formula & case & functional & remark & result \\
\hline
otherwise hydrogen-covered silicon (001)-(2×1) surface & reaction GeH3CH3(g) → GeH2CH3* + H* (dissociative adsorption) at the two atoms of one dimer (bare Si and bare Si), lateral cell area of 2.36 nm² & rev-vdW-DF2//r2SCAN+rVV10 & not checked against measurements & adsorption energy prior to reaction, negative for binding -0.48 eV; reaction energy from separated reactants to product -2.36 eV \\
low-cristobalite SiO$_{2}$(101) with 4.9 single silanol groups per square nanometre & reaction O-Hf(C5H5)(NMe2)2* + MeOH → O-Hf(C5H5)(NMe2)(OMe)* + HNMe2 (co-reactant's ligand exchange; following O-H* + HfCp(NMe2)3 → O-Hf(C5H5)(NMe2)2* + HNMe2; the grafted Hf is bonded to one O of the surface), lateral cell area of 1.63 nm² & rev-vdW-DF2//r2SCAN+rVV10 & not checked against measurements & adsorption energy prior to reaction, negative for binding -0.79 eV; energy change on going from the separated reactants to the separated products -0.50 eV; ΔE$_{rxn}$ from the separated reactants to the separated products, at the most favourable site found -0.74 eV; reaction energy ΔE, separated reactants → adsorbed products (before desorption) -0.63 eV; product desorption energy 0.13 eV \\